| Formula | Space group | Method | Computed E_g [eV] |
|---|---|---|---|
| BaAgSiGe2 | #107 | HSE06 | 0.00 |